Computed values

compound  symmetry  system  functional  remark  result
orthorhombic Mg5In2  Ibam  structure optimized with r2SCAN, axes chosen so that b > a > c  r2SCAN + spin-orbit coupling + Boltzmann transport with a constant mean free path  not checked against measurements  transverse ordinary magnetoresistance Δρ/ρ_0 (three-axis mean, B × mean free path = 100 T·nm) 4.3 %; transverse ordinary magnetoresistance Δρ/ρ_0 (three-axis mean, B × mean free path = 1000 T·nm) 77 %; relative resistivity change from orbital motion in a longitudinal magnetic field, averaged over three axes at Bℓ = 100 T nm 2.0 %; relative resistivity change from orbital motion in a longitudinal magnetic field, averaged over three axes at Bℓ = 1000 T nm 26 %
gas-phase DEA channel WCl5(NH2) + e⁻ → WCl5 + NH2⁻  -  -  B2GP-PLYP-D3(BJ)//ωB97X-D3(BJ)  not checked against measurements  minimum energy thermochemically required for the reaction at 0 K 1.82 eV
clean (0001) facet of Ru  -  RuO4 adsorbed on a full inhibitor layer of 1,2,4-triazole (bound by triazole → C2H3N3*; 3.8 per nm²), less one molecule per cell,, surface cell area 1.57 nm², p = 10 Pa  transition-state theory on r2SCAN+rVV10  not checked against measurements; with estimated vibrations  log10(θ) at adsorption-desorption equilibrium for the intact molecule, 250 °C, reactions ignored 0.0
single Rh atom on freestanding monolayer 1H-WS2 with an O_S substitutional defect in the upper face  -  -  HSE06+rVV10 on r2SCAN+rVV10 geometries  the same calculation in r2SCAN+rVV10 missed its lab check  −ΔE_ads at the most stable site, relative to the free atom 2.38 eV; relative energy of the permeation transition state (reference: isolated atom) 2.31 eV; lowest-energy-site energy with respect to an adatom on the pristine monolayer 0.00 eV; saddle-point energy for permeation through the sheet, relative to an adatom on the pristine sheet 4.70 eV
cubic boron arsenide  F-43m  Ni incorporated on the B sublattice  HSE06  -  d_min(Ni–As), q = -2 2.18 Å; Δr(Ni) from the lattice site, q = -2 0.10 Å
amorphous TiO2 with 4.1 OH/nm²  -  reaction O-H* + HfCl4 → O-HfCl3* + HCl, surface cell area 1.46 nm², p = 10 Pa  transition-state theory on ωB97M-V//r2SCAN+rVV10  r2SCAN+rVV10 missed its lab check on sticking probabilities; one patch of a glass that a learned potential made; with estimated vibrations  Arrhenius activation energy of the reaction from the adsorbed state at 250 °C 0.65 eV; common logarithm of the forward reaction rate coefficient (per second, from the adsorbed state) at 250 °C 6.7; log10 of the reverse rate constant in s⁻¹ at 250 °C 10.0; log10 of the reaction probability per impingement at T = 250 °C 0.0
single Co atom on free-standing ML 1H-WSe2 with an in-plane Se divacancy, both vacancies in the top face at adjacent sites  -  deposited from above, final relaxed position  r2SCAN+rVV10  this method missed its lab check  z (mid-plane of the sheet = 0) 1.39 Å
cubic IrAl  Pm-3m  isolated [111] wire in vacuum, 0.81 nm in diameter,, periodic Al10Ir10 cell of 20 atoms, current parallel to the wire, at 300 K  RPBE on rescaled r2SCAN geometries  not checked against measurements  conductance in the ballistic limit (Fermi energy shifted by -0.2 eV) 4.01 G₀; conductance in the ballistic limit (Fermi energy shifted by -0.1 eV) 4.08 G₀; conductance in the ballistic limit (Fermi energy shifted by +0.1 eV) 3.40 G₀; conductance in the ballistic limit (Fermi energy shifted by +0.2 eV) 1.73 G₀